{"formula": "Au4InSb3", "sg": "Cmmm", "case": "-0.75% (010) biaxial strain", "xc": "r²SCAN", "longest distance from Au to its first shell of neighbours [Å]": 2.869, "strain normal to the (010) plane [%]": 0.536}
{"formula": "MnAg3", "sg": "P4/mmm", "case": "shear strain of +3.6% between the [110] and [001] directions", "xc": "SOGGA", "density of states within about 0.4 eV of the Fermi level [states/eV per atom]": 0.565, "largest spin moment on one atom [μB]": 4.033}